First-principles data

B1 InN(1 1 0) surface, 8.2 Å slab | DFT-PBEsol | surface energy γ 1.7 J m-2
zinc-blende GaN(1 1 0) surface (F$\bar{4}$3m), 9.5 Å slab | Tersoff (force field) | surface energy γ 2.0 J m-2
CuAl2-type CrSb$_{2}$(1 0 1) surface (I4/mcm), 8.5 Å slab | DFT-PBEsol | surface energy γ 0.8 J m-2
MoSiC2 (P3m1), (11-20) surface, 9.4 Å film | PET-MAD-S 1.6 (machine-learned potential) | surface energy γ 2.0 J m-2
MgGeP2 (Pna21), (010) surface, 16.3 Å film | DFT-PBE | surface energy γ 0.6 J m-2
Co2NiSi6 (I4/mmm), (100) surface, 5.7 Å film | MACE-MPA-0 (machine-learned potential) | surface energy γ 1.5 J m-2
CaFI (P63/mmc), (11-20) surface, 5.5 Å film | r²SCAN+D3(BJ) (remark: doubtful: it includes the strain energy of another functional's geometry) | surface energy γ 0.2 J m-2
hcp Ag (P63/mmc), (0001) surface, 9.5 Å film | WC | surface energy γ 1.0 J m-2 [expt.: Ag (Fm-3m): mean surface energy = 1.13 J/m²]
MoHfP$_{2}$(0 1 0) surface (Imm2), 6.8 Å slab | PET-MAD-S 1.6 (machine-learned potential) | surface energy γ 2.3 J m-2
NaLuSSe(1 0 0) surface (I4$_{1}$md), 11.2 Å slab | MACE-MPA-0 (machine-learned potential) | surface energy γ 0.4 J m-2
CsKBr2 (P-3m1), (11-20) surface, 4.7 Å film | PBE+D3(BJ) (remark: doubtful: it includes the strain energy of another functional's geometry) | surface energy γ 0.2 J m-2
IrPtSi2 (P21/m), (010) surface, 3.6 Å film | DFT-PBE | surface energy γ 1.4 J m-2
InGaNAs (P3m1), (11-20) surface, 7.5 Å film | DFT-PBE (remark: doubtful: it includes the strain energy of another functional's geometry) | surface energy γ 0.4 J m-2
NiAs-type CrTe(11$\bar{2}$0) surface, 4.0 Å slab | PET-OMat-S (machine-learned potential) | surface energy γ 0.2 J m-2
NbCrC (P4/nmm), (100) surface, 6.2 Å film | DFT-r2SCAN (remark: doubtful: it includes the strain energy of another functional's geometry) | surface energy γ 3.1 J m-2
Zn$_{2}$Cd$_{2}$S$_{3}$Te(11$\bar{2}$0) surface (P3m1), 10.1 Å slab | DFT-PBEsol | surface energy γ 0.2 J m-2